DFT results

1. hexagonal La2O3 (P-3m1), In on La's site: r²SCAN with HSE06 band edges (remark: a further charge may be stable) lowest stable charge state q -2 e